Computed values

Mn2ZrWO8 (space group Cmmm, no. 65), (010) surface, 10.5-Å-thick slab by r²SCAN (remark: not the ground state) → ionization energy 6.24 eV
Ga5N2P2Sb (space group R3m, no. 160), (11-20) surface, 5.5-Å-thick slab by r²SCAN → ionization energy 4.73 eV
W2Mo3S9Se (space group Cm), sheet, 2 layers by rVV10 (remark: doubtful) → ionization energy 5.34 eV
NaTmS2O8 (space group P21/m, no. 11), (010) surface, 6.9-Å-thick slab by r²SCAN → ionization energy 7.70 eV